third transition state in the aqueous cleavage of the Si-N bond of Si(OSiH3)(NH2)2-NHSiH3 (a cluster model of silicon oxynitride) by OH⁻ with N(CH3)4⁺, 3 further explicit waters, etchant at 1 mol/L, its parts already together, associative path; at this point: Si-N breaks / B3LYP-D4/C-PCM / Si–N distance to the leaving group: 2.542 Å / imaginary frequency magnitude: 110 cm^-1
the first intermediate in the aqueous cleavage of the Si-N bond of Si(OH)3-NHSiH3 (a cluster model of silicon nitride) by water, 4 further explicit waters, in pure water, associative path; at this point: adduct / B3LYP-D4/C-PCM / Si–N distance to the leaving group: 1.974 Å
the first transition state in the aqueous cleavage of the Si-N bond of Si(SiH3)3-NHSiH3 (a cluster model of silicon-rich nitride) by OH⁻, 3 further explicit waters, etchant at 1 mol/L, associative path; at this point: Si-O forms / B3LYP-D4/C-PCM / Si–N distance to the leaving group: 1.744 Å / imaginary frequency magnitude: 103 cm^-1 / forming Si–O bond distance: 2.391 Å / attack angle relative to the bond to the leaving group: 80 degrees
first intermediate in the NH3-assisted hydrolysis of the Si-N bond of the silicon nitride cluster model SiH(OH)2-NHSiH3 in aqueous solution, 3 further explicit waters, etchant at 1 mol/L, associative path; at this point: adduct / B3LYP-D4/C-PCM / Si–N distance to the leaving group: 1.764 Å
third intermediate in the aqueous cleavage of the Si-N bond of Si(NH2)2(OH)-NH2 (a cluster model of silicon nitride) by HF with H3PO4, 3 further explicit waters, etchant at 1 mol/L, its parts already together, associative path; at this point: adduct / B3LYP-D4/C-PCM / Si–N distance to the leaving group: 1.933 Å / d(Si–F) of the new bond: 1.640 Å / angle between the newly bound group and the leaving group at the reaction center: 89 degrees
aqueous H2PO4⁻ + Si(NH2)F2-N(SiH3)2 (nitride cluster model), fourth transition state of Si-N bond cleavage, 3 further explicit waters, etchant at 1 mol/L, associative path; at this point: H transfer / B3LYP-D4/C-PCM / Si–N distance to the leaving group: 1.812 Å / imaginary frequency magnitude: 697 cm^-1
first intermediate in the aqueous cleavage of the Si-N bond of Si(NH2)2(OH)-N(SiH3)2 (a cluster model of silicon nitride) by HF2⁻ with NH4⁺, 3 further explicit waters, etchant at 1 mol/L, its parts already together, associative path; at this point: adduct / B3LYP-D4/C-PCM / Si–N distance to the leaving group: 1.764 Å / d(Si–F) of the new bond: 1.736 Å / angle between the newly bound group and the leaving group at the reaction center: 95 degrees
first transition state of Si-N bond cleavage by the F⁻ ion in Si(OH)3-NHSiH3, a SiN_x cluster model, in aqueous solution, 6 further explicit waters, etchant at 1 mol/L, associative path; at this point: Si-F forms / B3LYP-D4/C-PCM / Si–N distance to the leaving group: 1.713 Å / imaginary frequency magnitude: 136 cm^-1 / forming Si–F bond distance: 2.210 Å / attack angle relative to the bond to the leaving group: 79 degrees